Calculated properties

Within r2SCAN+D3(BJ), zinc-blende AlP ((110)-plane biaxial strain: +0.8%) is found to have a theoretical smallest direct gap of 3.820 eV. When unstrained AlP (cubic, F-43m) is measured, the smallest direct gap is 3.6 eV (4.2 K, at Γ point). rock-salt LiCl in Fm-3m was studied in r2SCAN, where its a-axis lattice constant equals 5.087 Å, its D_calc equals 2.139 g cm⁻³, its mean distance to the closest neighbouring atom equals 2.543 Å and its average distance from Li to its 6 nearest neighbors equals 2.543 Å. When it is measured, a = 5.14 Å (298 K) and the density is 2.05 g/cm³ (initial density of shock-compression sample).